We ran r²SCAN on SiC in F-43m (in uniaxial strain normal to (111), lateral lattice held) and found that its in-plane normal stress (along [1-10], at the highest stress, positive in tension) is 2.49 GPa, its in-plane normal stress (perpendicular to [1-10] in the plane, at the highest stress, positive in tension) is 2.49 GPa, its shortest Si-C distance (among the unstrained crystal's neighbours, at the highest stress) is 1.9 Å and its longest Si-C distance (among the unstrained crystal's neighbours, at the highest stress) is 2.23 Å.